Simulation summary

At the DFT (r2SCAN) level, a (110) slab of Ta2Co2AlSb in No. 122 (slab thickness = 4.1 Å) shows a mean distance to the nearest neighbour of 2.355 Å, a distance between the film's outermost nuclei of 2.782 Å and a shortest distance between two atoms of 2.249 Å.
At the vdW-DF-cx level, a neutral S vacancy (site 5 of 5) in TaW3S5Se3 in Cm (24-atom cell) shows a density of states within about 0.4 eV of the Fermi level of 0.344 states/eV per atom.
According to DD-RSH-CAM, a neutral lithium-on-silicon antisite defect (LiSi) in Li2In2SiS6 in No. 9 (44-atom supercell) (remark: doubtful) has a calculated widest gap near the Fermi level of 2.002 eV. Experiment gives undoped Li2In2SiS6 (Cc) a band gap of 3.61 eV.
According to DFT (r2SCAN), Zr2MoCu in No. 225 has a density of states within about 0.4 eV of the Fermi level of 0.691 states/eV per atom.
At the DFT (r2SCAN) level, V2MoO6 in No. 136 (remark: doubtful: it includes the strain energy of another functional's geometry) shows a formation energy of -2.42 eV per atom.
According to MACE-MPA-0 (machine-learned potential), a (110) slab of Pt2NiAg in No. 123 (slab thickness = 3.9 Å) has a surface energy of 1.62 J/m².
At the rev-vdW-DF2 level, the (11-20) surface of HfZrCTe in P-3m1 (7.0 Å film) shows a work function of 4.17 eV.
According to rMS-RPBEl, Mg5Rh6Sn in No. 65 (remark: doubtful: it includes the strain energy of another functional's geometry) has a formation energy of -0.53 eV per atom.
According to SCAN+rVV10, a neutral Ir interstitial in La2Ir3AgGa4 in P-4m2 (30-atom cell) has a density of states within about 0.4 eV of the Fermi level of 0.543 states/eV per atom.
According to hybrid DFT (HSE06), manganese incorporated on the titanium sublattice (MnTi) in CaTi2O4 in No. 63 (1-in-12 replacement) has a density of states within about 0.4 eV of the Fermi level of 0.030 states/eV per atom, a spin polarisation near the Fermi level of 49.25 %, a net spin moment of the cell of 3 μB and a largest spin moment on one atom of 4.257 μB.
According to DFT (r2SCAN), gallium incorporated on the aluminum sublattice (GaAl) (site 4 of 4) in TiAg2Al9 in No. 123 (2.78% Ga-doped) has a lattice constant a of 3.967 Å, a lattice constant c of 12.37 Å, a mean distance from the doped site to its 12 nearest neighbours of 2.870 Å and a change in volume per atom of 0.117 %.
At the vdW-DF level, Mg3YNi8 in No. 160 shows a density of states within about 0.4 eV of the Fermi level of 0.909 states/eV per atom.
According to DFT (r2SCAN), the (100) surface of EuHBr in P4/nmm (8.1 Å film) has an electron affinity of 1.72 eV.
According to WC, the (100) surface of CaRhGeSi2 in I4mm (8.3 Å film) (remark: doubtful) has a density of states within about 0.2 eV of the Fermi level of 0.515 states/eV per atom.
According to DFT (LDA), N substituting for B in α-MoB2 in P6/mmm (2.78% N) has a density of states within about 0.4 eV of the Fermi level of 0.417 states/eV per atom.
According to DFT (PBEsol), aluminum monoxide (AlO) in No. 71 has a volume of 12.5 Å³ per atom.